Relaxed structures from a DFT study of Si on C's site at the threading edge (a-type) dislocation in SiC (P63mc)

They can include metastable forms and reference structures, such as a clean host or a free molecule. Learned potentials proposed many of the starting structures, and made any amorphous part.

The defect in the perfect supercell (C239Si241, charge -2), relaxed in r2SCAN:
480
Lattice="15.3883 -15.992 0 15.3883 15.992 0 0 0 10.0766" pbc="T T T"
Si 15.387 -10.65 -0.001
Si 23.079 -2.664 -0.001
Si 26.154 -2.668 -0.001
Si 4.623 2.67 0.002
Si 26.154 2.67 0.002
Si 15.387 10.655 0.002
C 13.808 -13.252 1.886
C 16.973 -13.252 1.885
C 12.29 -10.627 1.885
C 15.389 -10.64 1.887
C 18.487 -10.626 1.885
C 7.696 -7.996 1.886
C 10.767 -7.982 1.886
C 13.849 -7.984 1.887
C 16.932 -7.984 1.887
C 20.014 -7.982 1.886
C 6.162 -5.337 1.887
C 9.234 -5.327 1.887
C 12.311 -5.325 1.887
C 15.389 -5.325 1.887
C 18.466 -5.325 1.887
C 21.543 -5.327 1.887
C 24.615 -5.337 1.887
C 4.634 -2.674 1.887
C 7.706 -2.665 1.887
C 10.778 -2.663 1.886
C 13.853 -2.662 1.886
C 16.928 -2.662 1.886
C 20.003 -2.663 1.887
C 23.075 -2.665 1.887
C 26.146 -2.674 1.887
Si -0.001 0.001 1.87
C 3.164 0.001 1.885
C 6.196 0.002 1.885
C 9.249 0.001 1.886
C 12.317 0.001 1.886
C 15.389 0.001 1.886
C 18.461 0.001 1.886
C 21.528 0.001 1.886
C 24.581 0.002 1.885
C 27.613 0.002 1.886
C 4.629 2.673 1.89
C 7.704 2.667 1.886
C 10.778 2.666 1.886
C 13.853 2.665 1.886
C 16.928 2.665 1.886
C 20.003 2.666 1.886
C 23.077 2.668 1.887
C 26.151 2.672 1.89
C 6.161 5.335 1.887
C 9.234 5.327 1.886
C 12.312 5.327 1.886
C 15.389 5.327 1.886
C 18.466 5.327 1.886
C 21.543 5.327 1.886
C 24.616 5.335 1.887
C 7.696 7.996 1.886
C 10.768 7.983 1.886
C 13.851 7.987 1.886
C 16.93 7.987 1.886
C 20.012 7.983 1.886
C 12.292 10.626 1.885
C 15.389 10.648 1.89
C 18.485 10.626 1.885
C 13.81 13.252 1.886
C 16.97 13.253 1.886
Si 13.823 -11.499 2.515
Si 16.954 -11.499 2.515
Si 9.233 -8.88 2.516
Si 12.302 -8.862 2.518
Si 15.39 -8.867 2.516
Si 18.476 -8.862 2.517
Si 21.546 -8.88 2.516
Si 7.699 -6.222 2.518
Si 10.771 -6.212 2.518
Si 13.85 -6.212 2.519
Si 16.928 -6.212 2.518
Si 20.006 -6.212 2.518
Si 23.079 -6.222 2.518
Si 6.17 -3.56 2.516
Si 9.239 -3.552 2.517
Si 21.539 -3.552 2.517
Si 24.609 -3.56 2.516
Si 12.314 -3.549 2.516
Si 15.389 -3.549 2.517
Si 18.465 -3.549 2.516
Si 4.675 -0.892 2.514
Si 7.718 -0.89 2.518
Si 10.781 -0.889 2.518
Si 13.852 -0.888 2.518
Si 16.925 -0.888 2.518
Si 19.996 -0.889 2.518
Si 23.059 -0.89 2.519
Si 26.102 -0.892 2.515
Si 3.09 1.785 2.522
Si 6.167 1.78 2.517
Si 9.24 1.778 2.516
Si 12.314 1.778 2.517
Si 15.389 1.777 2.516
Si 18.464 1.778 2.517
Si 21.538 1.778 2.516
Si 24.611 1.78 2.518
Si 27.689 1.785 2.522
Si 4.624 4.45 2.518
Si 7.697 4.441 2.518
Si 10.773 4.439 2.518
Si 13.85 4.438 2.518
Si 16.927 4.438 2.518
Si 20.004 4.439 2.518
Si 23.08 4.441 2.518
Si 26.153 4.45 2.519
Si 9.231 7.102 2.517
Si 12.31 7.102 2.516
Si 15.389 7.103 2.517
Si 18.469 7.102 2.516
Si 21.548 7.102 2.517
Si 10.759 9.752 2.519
Si 13.846 9.76 2.518
Si 16.931 9.76 2.518
Si 20.018 9.752 2.518
Si 12.281 12.39 2.514
Si 15.389 12.425 2.522
Si 18.497 12.389 2.513
Si 15.389 -13.963 2.597
Si 1.755 -1.013 2.597
Si 29.021 -1.014 2.598
C 13.842 -11.53 4.41
C 16.933 -11.53 4.41
C 9.232 -8.885 4.412
C 12.306 -8.875 4.413
C 15.387 -8.874 4.411
C 18.467 -8.875 4.412
C 21.541 -8.885 4.412
C 7.697 -6.223 4.413
C 10.771 -6.216 4.413
C 13.849 -6.215 4.413
C 16.926 -6.215 4.413
C 20.003 -6.217 4.413
C 23.077 -6.223 4.413
C 6.163 -3.561 4.411
C 9.236 -3.555 4.412
C 12.311 -3.553 4.411
C 15.387 -3.553 4.412
C 18.462 -3.553 4.411
C 21.537 -3.555 4.412
C 24.61 -3.561 4.411
C 4.637 -0.895 4.409
C 7.704 -0.892 4.413
C 10.776 -0.89 4.412
C 13.85 -0.89 4.412
C 16.924 -0.89 4.412
C 19.998 -0.89 4.413
C 23.07 -0.892 4.413
C 26.137 -0.896 4.41
C 3.076 1.776 4.417
C 6.158 1.775 4.412
C 9.234 1.775 4.411
C 12.311 1.775 4.411
C 15.387 1.775 4.411
C 18.463 1.775 4.412
C 21.539 1.775 4.412
C 24.615 1.775 4.413
C 27.697 1.776 4.417
C 4.617 4.444 4.413
C 7.694 4.439 4.412
C 10.771 4.438 4.412
C 13.848 4.438 4.412
C 16.926 4.438 4.412
C 20.003 4.439 4.412
C 23.081 4.439 4.413
C 26.157 4.444 4.414
C 9.228 7.102 4.412
C 12.307 7.102 4.411
C 15.387 7.102 4.412
C 18.466 7.102 4.411
C 21.545 7.102 4.412
C 10.763 9.761 4.413
C 13.846 9.765 4.413
C 16.928 9.765 4.413
C 20.011 9.761 4.413
C 12.294 12.419 4.409
C 15.386 12.435 4.417
C 18.479 12.419 4.408
C 15.386 -14.165 4.466
C 1.582 -0.917 4.467
C 29.192 -0.917 4.467
Si 12.304 -10.65 5.039
Si 15.388 -10.649 5.035
Si 18.471 -10.65 5.039
Si 10.769 -7.992 5.037
Si 13.848 -7.99 5.037
Si 16.927 -7.991 5.037
Si 20.006 -7.992 5.037
Si 6.159 -5.336 5.037
Si 9.234 -5.33 5.037
Si 12.311 -5.327 5.037
Si 15.388 -5.327 5.037
Si 18.465 -5.328 5.037
Si 21.541 -5.33 5.037
Si 24.616 -5.336 5.037
Si 4.625 -2.674 5.035
Si 7.699 -2.669 5.037
Si 10.774 -2.667 5.037
Si 13.849 -2.666 5.037
Si 16.925 -2.666 5.037
Si 20 -2.667 5.037
Si 23.075 -2.669 5.037
Si 26.148 -2.675 5.035
Si -0.001 0 5.008
Si 6.168 -0.001 5.039
Si 9.239 -0.001 5.037
Si 12.313 -0.001 5.037
Si 15.388 0 5.037
Si 18.462 -0.001 5.037
Si 21.536 -0.001 5.038
Si 24.607 -0.002 5.039
Si 4.619 2.665 5.037
Si 7.696 2.663 5.037
Si 10.772 2.662 5.036
Si 13.849 2.662 5.036
Si 16.925 2.662 5.036
Si 20.002 2.662 5.036
Si 23.078 2.663 5.037
Si 26.155 2.665 5.037
Si 6.156 5.331 5.037
Si 9.232 5.327 5.037
Si 12.31 5.327 5.037
Si 15.388 5.327 5.037
Si 18.465 5.327 5.037
Si 21.543 5.327 5.037
Si 24.619 5.332 5.037
Si 7.692 7.992 5.037
Si 10.767 7.987 5.037
Si 13.847 7.988 5.037
Si 16.927 7.988 5.037
Si 20.007 7.987 5.037
Si 23.083 7.992 5.037
Si 12.303 10.648 5.039
Si 18.472 10.648 5.039
Si 15.387 10.654 5.038
Si 13.836 -13.302 5.051
Si 16.938 -13.301 5.051
Si 3.106 -0.004 5.051
Si 27.669 -0.004 5.051
Si 13.83 13.299 5.051
Si 16.943 13.3 5.05
C 13.839 -13.305 6.923
C 16.939 -13.305 6.923
C 12.307 -10.653 6.926
C 15.39 -10.655 6.925
C 18.473 -10.654 6.926
C 7.694 -7.997 6.925
C 10.77 -7.991 6.926
C 13.849 -7.991 6.926
C 16.928 -7.991 6.926
C 20.008 -7.991 6.925
C 6.159 -5.334 6.925
C 9.235 -5.33 6.925
C 12.312 -5.329 6.925
C 15.39 -5.329 6.925
C 18.468 -5.329 6.925
C 21.545 -5.33 6.925
C 24.621 -5.334 6.925
C 4.622 -2.669 6.925
C 7.698 -2.666 6.925
C 10.774 -2.665 6.925
C 13.851 -2.665 6.925
C 16.927 -2.665 6.925
C 20.003 -2.665 6.925
C 23.079 -2.666 6.926
C 26.155 -2.67 6.925
C 0.002 -0.002 6.909
C 3.104 -0.002 6.923
C 6.167 -0.001 6.926
C 9.241 -0.001 6.925
C 12.315 -0.001 6.925
C 15.39 -0.001 6.925
C 18.465 -0.001 6.925
C 21.539 -0.001 6.925
C 24.613 -0.001 6.926
C 27.676 -0.002 6.923
C 4.623 2.668 6.926
C 7.698 2.665 6.925
C 10.774 2.664 6.925
C 13.851 2.663 6.925
C 16.927 2.663 6.925
C 20.003 2.664 6.925
C 23.079 2.665 6.925
C 26.154 2.668 6.926
C 6.16 5.332 6.925
C 9.236 5.328 6.925
C 12.313 5.326 6.925
C 15.39 5.326 6.924
C 18.467 5.327 6.925
C 21.545 5.328 6.925
C 24.62 5.332 6.925
C 7.695 7.995 6.925
C 10.77 7.99 6.925
C 13.849 7.99 6.925
C 16.928 7.99 6.925
C 20.007 7.99 6.925
C 12.308 10.65 6.926
C 15.39 10.652 6.926
C 18.472 10.651 6.926
C 13.837 13.305 6.923
C 16.941 13.305 6.923
Si 1.567 0.903 7.51
Si 29.211 0.903 7.509
Si 15.389 14.184 7.512
Si 12.3 -12.426 7.562
Si 15.389 -12.43 7.555
Si 18.477 -12.427 7.562
Si 10.768 -9.768 7.555
Si 13.848 -9.769 7.555
Si 16.93 -9.769 7.555
Si 20.011 -9.768 7.555
Si 9.231 -7.104 7.557
Si 12.31 -7.103 7.557
Si 15.389 -7.103 7.557
Si 18.468 -7.103 7.557
Si 21.546 -7.104 7.557
Si 4.619 -4.448 7.555
Si 7.696 -4.444 7.555
Si 10.773 -4.442 7.555
Si 13.851 -4.442 7.555
Si 16.928 -4.442 7.555
Si 20.005 -4.442 7.555
Si 23.082 -4.444 7.555
Si 26.159 -4.448 7.555
Si 3.083 -1.779 7.555
Si 6.16 -1.776 7.557
Si 9.236 -1.775 7.557
Si 12.312 -1.775 7.557
Si 15.389 -1.775 7.557
Si 18.465 -1.775 7.557
Si 21.541 -1.775 7.557
Si 24.617 -1.776 7.557
Si 27.694 -1.779 7.556
Si 4.631 0.891 7.56
Si 7.703 0.888 7.555
Si 10.777 0.887 7.555
Si 13.851 0.886 7.554
Si 16.927 0.886 7.554
Si 20.001 0.887 7.555
Si 23.076 0.888 7.555
Si 26.147 0.891 7.56
Si 6.161 3.557 7.558
Si 9.236 3.554 7.557
Si 12.313 3.553 7.556
Si 15.389 3.553 7.556
Si 18.465 3.553 7.557
Si 21.541 3.554 7.557
Si 24.616 3.557 7.558
Si 7.698 6.218 7.555
Si 10.773 6.214 7.554
Si 13.85 6.213 7.554
Si 16.928 6.213 7.554
Si 20.005 6.214 7.555
Si 23.081 6.218 7.555
Si 9.233 8.883 7.557
Si 12.309 8.877 7.557
Si 15.389 8.878 7.558
Si 18.468 8.877 7.557
Si 21.544 8.883 7.557
Si 13.847 11.533 7.559
Si 16.931 11.533 7.56
C 10.764 -9.763 9.449
C 20.011 -9.763 9.449
C 4.617 -4.445 9.45
C 10.771 -4.439 9.45
C 1.579 0.915 9.384
C 7.703 0.892 9.448
C 10.776 0.89 9.449
C 13.85 0.89 9.449
C 16.925 0.89 9.449
C 19.999 0.891 9.449
C 23.072 0.892 9.449
C 29.194 0.915 9.383
C 7.697 6.222 9.45
C 10.772 6.216 9.449
C 13.849 6.216 9.45
C 16.926 6.216 9.449
C 20.003 6.216 9.449
C 23.078 6.222 9.45
C 12.308 8.876 9.45
C 18.467 8.876 9.449
C 15.387 14.169 9.385
C 12.299 -12.424 9.454
C 15.387 -12.43 9.451
C 18.475 -12.425 9.453
C 13.846 -9.765 9.45
C 16.929 -9.765 9.451
C 9.229 -7.102 9.45
C 12.308 -7.102 9.451
C 15.388 -7.102 9.451
C 18.468 -7.102 9.451
C 21.546 -7.102 9.451
C 7.694 -4.44 9.45
C 13.848 -4.438 9.45
C 16.926 -4.438 9.45
C 20.004 -4.438 9.45
C 23.081 -4.44 9.45
C 26.157 -4.445 9.45
C 3.081 -1.778 9.451
C 6.159 -1.775 9.451
C 9.236 -1.774 9.451
C 12.312 -1.774 9.451
C 15.388 -1.774 9.451
C 18.464 -1.774 9.451
C 21.54 -1.774 9.451
C 24.616 -1.775 9.451
C 27.694 -1.778 9.451
C 4.63 0.893 9.453
C 26.144 0.894 9.452
C 6.161 3.558 9.452
C 9.236 3.555 9.45
C 12.312 3.554 9.45
C 15.388 3.553 9.45
C 18.464 3.554 9.45
C 21.539 3.555 9.45
C 24.615 3.559 9.452
C 9.234 8.884 9.451
C 15.388 8.878 9.452
C 21.542 8.884 9.451
C 13.844 11.537 9.452
C 16.93 11.537 9.453
Si 15.386 -15.99 9.799
Si 13.843 -13.314 10.069
Si 16.933 -13.314 10.068
Si 12.302 -10.647 10.075
Si 18.474 -10.647 10.075
Si 7.693 -7.995 10.075
Si 10.768 -7.988 10.075
Si 13.848 -7.989 10.075
Si 16.928 -7.989 10.075
Si 20.009 -7.989 10.075
Si 6.156 -5.331 10.075
Si 9.232 -5.326 10.075
Si 12.31 -5.325 10.075
Si 15.388 -5.325 10.075
Si 18.466 -5.325 10.075
Si 21.543 -5.327 10.075
Si 24.618 -5.331 10.075
Si 4.623 -2.668 10.075
Si 7.698 -2.664 10.075
Si 10.774 -2.663 10.075
Si 13.85 -2.663 10.075
Si 16.927 -2.663 10.075
Si 20.003 -2.663 10.075
Si 3.089 0.002 10.068
Si 6.168 0.003 10.075
Si 9.239 0.003 10.075
Si 12.313 0.002 10.075
Si 15.387 0.002 10.075
Si 18.462 0.002 10.075
Si 21.535 0.003 10.075
Si 24.607 0.003 10.075
Si 27.685 0.002 10.069
Si 7.7 2.667 10.075
Si 10.775 2.666 10.075
Si 13.85 2.665 10.075
Si 16.926 2.665 10.075
Si 20.002 2.666 10.075
Si 23.077 2.667 10.075
Si 6.159 5.336 10.075
Si 9.234 5.33 10.075
Si 12.311 5.329 10.075
Si 15.388 5.329 10.075
Si 18.464 5.329 10.075
Si 21.541 5.331 10.075
Si 24.616 5.336 10.075
Si 7.695 7.997 10.075
Si 10.77 7.99 10.075
Si 13.849 7.99 10.075
Si 16.928 7.99 10.075
Si 20.006 7.991 10.075
Si 12.305 10.65 10.075
Si 18.471 10.65 10.075
Si 13.843 13.316 10.068
Si 16.933 13.317 10.069
